According to transition-state theory on r²SCAN+rVV10, the reaction Cl* + BuSH → SBu* + HCl (BuSH = butanethiol) on low-cristobalite SiO2(101) carrying 4.9 surface-bound Cl per nm² (supercell area 1.63 nm², p_gas = 10 Pa) (remark: not checked against measurements) has a Arrhenius activation energy of desorption of the gaseous product (250 °C) of 0.26 eV, a log10 of the prefactor of desorption of the gaseous product in s⁻¹ (250 °C) of 14.9 and a log10 of the rate constant of desorption of the gaseous product in s⁻¹ (250 °C) of 12.4.

According to transition-state theory on rev-vdW-DF2//r²SCAN+rVV10, the reaction O-H* + Ru(EtCp)2 → O-Ru(EtCp)* + EtCpH (Ru(EtCp)2 = bis(ethylcyclopentadienyl)ruthenium) at a full inhibitor layer of (dimethylamino)trimethylsilane (bound by SiMe3(NMe2) + H* → SiC3H9* + C2H7N; 2.0 per nm²), less one molecule per cell, on β-phase Si3N4(0001) covered by 6.0 OH and 6.0 NH per nm² (supercell area 1.50 nm², p_gas = 10 Pa) (remark: not checked against measurements; the slab has a lower form; with estimated vibrations) has a Arrhenius activation energy of desorption of the gaseous product (250 °C) of 1.43 eV and a log10 of the rate constant of desorption of the gaseous product in s⁻¹ (250 °C) of 5.9.

At the transition-state theory on optB88-vdW//r²SCAN+rVV10 level, the reaction O-H* + EtI → O-C2H5* + HI (EtI = iodoethane) on a-HfO2 (6.7 OH/nm²) (supercell area 1.19 nm², p_gas = 10 Pa) (remark: not checked against measurements; one patch of a glass that a learned potential made) shows a Arrhenius activation energy of desorption of the gaseous product (250 °C) of 0.41 eV and a log10 of the rate constant of desorption of the gaseous product in s⁻¹ (250 °C) of 11.2.

At the transition-state theory on HSE06-D3(BJ)//r²SCAN+rVV10 level, the reaction Ru(tmm)(CO)3 → Ru(tmm)(CO)2* + CO (Ru(tmm)(CO)3 = tricarbonyl(trimethylenemethane)ruthenium) at a full inhibitor layer of bis(dimethylamino)dimethylsilane (bound by SiMe2(NMe2)2 + H* → SiC4H12N* + C2H7N; 1.8 per nm²), less one molecule per cell, on a-Al2O3 (7.2 OH/nm²) (supercell area 1.11 nm², p_gas = 10 Pa) (remark: not checked against measurements; one patch of a glass that a learned potential made; the slab has a lower form; with estimated vibrations) shows a Arrhenius activation energy of desorption of the gaseous product (250 °C) of 0.29 eV and a log10 of the rate constant of desorption of the gaseous product in s⁻¹ (250 °C) of 11.7.